Calculated properties

Pt (Fm-3m) / optB88-vdW / calculated energy band gap: 0.00 eV [experimental value: band gap 0 eV (a metal, no gap)]